Simulation summary

We ran GGA-PBEsol on ZrCo5 (space group P6/mmm) and found that its formation energy is -0.13 eV per atom.